First-principles data

crystal, system, theory, remark, result
"germanium-doped tetragonal-phase ZrO2 (P42/nmc), doping level 9.38% of cation sites", "zero pressure, one Zr29Ge3O64 SQS", r2SCAN+rVV10, -, mean qB(Ge) 2.50 e; mean qB(Zr) 2.70 e; mean qB(O) -1.34 e
"germanium-doped tetragonal-phase Hf0.5Zr0.5O2 (P42/nmc), doping level 6.25% of cation sites", "εxx = εyy = -1% referred to the polar phase's (001) plane, this phase's own lowest-energy orientation, one SQS realization, Hf15Zr15Ge2O64", r2SCAN+rVV10, -, mean qB(Ge) 2.51 e; mean qB(Hf) 2.73 e; mean qB(Zr) 2.70 e; mean qB(O) -1.35 e
"Ge-doped m-ZrO2 (P21/c), 6.25 cat% Ge", "εxx = εyy = +2% referred to the polar phase's (001) plane, this phase's own lowest-energy orientation, one SQS realization, Zr30Ge2O64", r2SCAN+rVV10, -, mean qB(Ge) 2.51 e; mean qB(Zr) 2.68 e; mean qB(O) -1.34 e
"tetragonal (P42/nmc) Hf0.5Zr0.5O2 doped with Ge on 6.25% of the cation sites, plus uncompensated vacancies on 1.56% of the O sites", "zero pressure, one Hf15Zr15Ge2O63 SQS", r2SCAN+rVV10, "the tetragonal cell is distorted, and is tetragonal only on average", mean qB(Ge) 1.92 e; mean qB(Hf) 2.73 e; mean qB(Zr) 2.69 e; mean qB(O) -1.35 e